| compound | symmetry | system | theory | mean outward relaxation of the nearest neighbours around the defect [Å] | maximum host-atom displacement Δr_max [Å] |
|---|---|---|---|---|---|
| tetragonal TiNi2Cu | #123 | neutral Cu(Ni) center, 32-atom host supercell | r²SCAN | 0.019 | 0.037 |